Computed values

Ga1 In1 O4 Zn1 [P2/m], H(i)–Mg(Zn) pair, Ga and Zn ordered in rows, charge +1; DFT (r2SCAN); Bader partial charge q on one gallium atom lying 3.9 Å from the defect center: 1.92 e; Bader partial charge q on one zinc atom lying 3.9 Å from the defect center: 1.32 e; Bader partial charge q on one zinc atom lying 4.2 Å from the defect center: 1.33 e; Bader partial charge q on one gallium atom lying 4.2 Å from the defect center: 1.93 e; Bader partial charge q on one oxygen atom lying 5.1 Å from the defect center: -1.31 e